Within BLYP, cubic Li3SrGaTe4 (No. 215) is found to have a ΔH_f of -0.88 eV/atom.
Within BLYP, tetragonal Cr2PCl (No. 115) is found to have a total magnetic moment per atom of 2.00 Bohr magnetons per atom.